At the GGA-PBEsol level, a (010)-oriented surface of In2AlP3 in Cc, no. 9 (t_film = 18.2 Å) shows an average nearest-neighbor distance ⟨dNN⟩ of 2.414 Å, an extent of the slab's atomic coordinates along the surface normal of 16.82 Å and a minimum interatomic distance of 2.327 Å.